Simulation summary

Crystal & Method & Remark & Metal work function after separation from the dielectric [eV] & Unrelaxed work of separation [J/m²] \\
\hline
RhSc on amorphous ZrO2 & r²SCAN & a learned potential made the glass & 3.249 & 3.554 \\
crystalline Cr3Ir gate electrode on a-Al2O3, with 7 interfacial O atoms per nm² & r²SCAN & a learned potential made the glass & 5.320 & 1.255 \\